Simulation summary

Within GFN1-xTB (tight binding), WZrSSe₃ (space group P3m1) (remark: without LO-TO splitting) is found to have a highest zone-center phonon frequency of 372 cm-1.
ScAuSe₂ (space group P3m1) was studied in DFT-PBEsol, where its lattice constant a equals 4.276 Å, its lattice constant c equals 6.206 Å, its density equals 6.756 g/cm³, its mean distance to the nearest neighbour equals 2.590 Å, its shortest distance from Se to its first shell of neighbours equals 2.554 Å and its longest distance from Se to its first shell of neighbours equals 2.648 Å.
Within DFT-PBEsol, Sr₂RbAsI₂ (space group P-6m2) is found to have a bulk modulus of 23 GPa.
rock-salt barium selenide was studied in DFT-PBE, where its Poisson's ratio (Hill average) equals 0.254, its longitudinal speed of sound in a polycrystal equals 3.638 km/s, its transverse speed of sound in a polycrystal equals 2.090 km/s and its elastic Debye temperature equals 207.7 K.
Within DFT-PBEsol, Al₃Zr₁₀Sb₃ (space group P-62m) (remark: doubtful: it includes the strain energy of another functional's geometry) is found to have a formation energy of -0.61 eV/atom.
MgCd₅S₆ (space group Cm) was studied in DFT-r2SCAN, where its formation energy equals -0.94 eV/atom.
Within DFT-PBEsol, CdZn₂Mg₃Se₆ (space group P31m) is found to have a mean electron effective mass of 0.12 m_e.
Within MACE-MPA-0 (machine-learned potential), NbTiSr₂O₆ (space group P4/mmm) (+1.2% biaxial strain in the (110) plane) is found to have an energy relative to the unstrained cell of 3.909 meV/atom and a mean in-plane stress, positive in tension of 3.929 GPa.
Within PET-MAD-S 1.6 (machine-learned potential), GePbCSn (space group Pmm2) (remark: doubtful: it relaxed to a cell whose proportions differ from the given one's by over 8%) is found to have a shear modulus (Hill average) of 22.15 GPa, a Young's modulus (Hill average) of 59.78 GPa, a Poisson's ratio (Hill average) of 0.349, a longitudinal speed of sound in a polycrystal of 3.623 km/s, a transverse speed of sound in a polycrystal of 1.742 km/s and an elastic Debye temperature of 204.0 K.
zinc-blende beryllium selenide (-3.6% uniaxial strain along [111], other dimensions held) was studied in DFT-PBEsol, where its mean distance to the nearest neighbour equals 2.171 Å, its shortest distance from Se to its first shell of neighbours equals 2.171 Å and its longest distance from Se to its first shell of neighbours equals 2.203 Å.
Ti₃SrBa₂O₉ (space group Cmmm) (-2% biaxial strain in the (001) plane) was studied in DFT-r2SCAN, where its energy relative to the unstrained cell equals 12.47 meV/atom and its mean in-plane stress, positive in tension equals -7.998 GPa.
Within PET-MAD-S 1.6 (machine-learned potential), PbFCl-type CaFBr (space group P4/nmm) is found to have a volume of 20.2 Å³/atom.
Within DFT-r2SCAN, Ba2FeTaO6 (space group P4/mmm) (-4.5% uniaxial strain along [110]) (remark: not the ground state) is found to have a lattice constant a of 3.958 Å, a lattice constant c of 8.479 Å, a density of 7.606 g/cm³, a mean distance to the nearest neighbour of 2.131 Å, a shortest distance from Ta to its first shell of neighbours of 1.978 Å and a longest distance from Ta to its first shell of neighbours of 1.979 Å.
Within HSE06@PBE, ordered Cd₀.₅Hg₀.₅S (space group R3m) is found to have a computed smallest direct gap of 0.976 eV.
SnHfSe₄ (space group C2/m) (+3.6% biaxial strain in the (100) plane, other dimensions held) was studied in r2SCAN+rVV10, where its computed band gap equals 0.45 eV.
InSc₅N₆ (space group C2/m) (+1.6% biaxial strain in the (001) plane) was studied in DFT-PBE, where its longest distance from N to its first shell of neighbours equals 2.374 Å and its strain normal to the (001) plane equals -1.036 %.
Ag₃In₃N₂Bi₂ (space group P4mm) was studied in PET-OMat-S (machine-learned potential) (remark: without LO-TO splitting), where its highest zone-center phonon frequency equals 352 cm-1.
Ni₃RuSi₈ (space group P4/mmm) was studied in MACE-MPA-0 (machine-learned potential), where its shear modulus (Hill average) equals 40.76 GPa, its Young's modulus (Hill average) equals 113.1 GPa, its elastic constant C11 equals 216.6 GPa, its elastic constant C12 equals 126.0 GPa, its elastic constant C13 equals 154.0 GPa and its elastic constant C33 equals 207.1 GPa.
Within DFT (LDA), ordered In₀.₅Al₀.₅N (space group P3m1) (-1% biaxial strain in the (0001) plane) is found to have a volume of 12.5 Å³/atom.
NiPt₂TiSi₄ (space group Pm) (+2.4% biaxial strain in the (010) plane, other dimensions held) was studied in DFT-PBEsol, where its density of states within about 0.2 eV of the Fermi level equals 0.615 states/eV per atom, its energy relative to the unstrained cell equals 18.65 meV/atom and its mean in-plane stress, positive in tension equals 8.025 GPa.
AlInO₃ (space group R3c) was studied in DFT-PBE (remark: doubtful), where its hole mass (harmonic mean over directions) equals 2.674 m_e.
Within GW (G0W0 from PBE), Sc₃GaO₆ (space group R3) is found to have a computed band gap of 6.46 eV.
InTlHg₄Sr₂ (space group R-3m) (-2.4% uniaxial strain along [0001]) was studied in DFT-PBEsol, where its volume equals 25.9 Å³/atom.
Within GFN1-xTB (tight binding), AlGa₃In₂N₆ (space group Cm) (+0.75% biaxial strain in the (100) plane) is found to have a volume of 14.3 Å³/atom.